Task: estimate the r2SCAN result for vacancy-mediated In diffusion in CTi (No. 225) (substitutional on the C site, paired with a C vacancy, chemical potentials limited by the elemental phases or spontaneous vacancy formation, competing compounds neglected) (remark: this method missed its lab check; diffusion in real samples may be far faster).
Answer: Ea for diffusion, equilibrium cv, Ti-rich 3.01 eV and Ea for diffusion, equilibrium cv, C-rich 3.81 eV

Q: What does LAK on r²SCAN geometries give for a Ga atom (bonded to 5 O; to 4 O without the defect; 3.03 Å from the defect) at an O vacancy holding one H (charge +1; as H on metal; the missing O was bonded to 1 In and 2 Ga; nearest metals Ga at 1.8 Å, In at 2.3 Å, Ga at 3.0 Å, Ga at 3.6 Å and Ga at 3.7 Å) in amorphous In-Ga oxide (In:Ga = 1:5) (remark: such values missed their lab check; a learned potential made the glass; includes a lasting rearrangement of the glass)?
A: The C_Q(⁷¹Ga) is -26.1 MHz.

Task: estimate the optB88-vdW//rev-vdW-DF2 result for WOF on Si-terminated tetragonal WSi2(112) with 9.6 preadsorbed O atoms per nm² (A = 1.24 nm²) (remark: the same calculation in rev-vdW-DF2 missed its lab check on clean surfaces; the surface itself rearranges; the layer rearranges into a higher form than its reference, and a lower one may exist; the layer has a lower arrangement that the search missed; the search may have missed a lower arrangement of the layer; may include a further rebuilding of the surface).
Answer: energy of adsorption (negative = exothermic) -5.66 eV

Task: estimate the r²SCAN on r²SCAN+rVV10 geometries result for a surface Si atom (bonded to O and 2 C, and to C of the adsorbate; 1.8 Å below the adsorbate-free surface's top heavy atom) beside reacted CO (turned into C2H3O (with CH3 from the slab, on Si)) on amorphous SiO2 slab with 2.1 –OSiMe3/nm² and 2.1 OH/nm² on its surface (at a coverage of 0.69/nm²) (remark: one small patch, and a learned potential made the glass; the surface is metastable, as it has a lower form; other products may be lower).
Answer: ground-state partial charge on Si from Bader analysis 2.87 e and final-state partial charge on Si from Bader analysis, including the charge of the core hole 2.05 e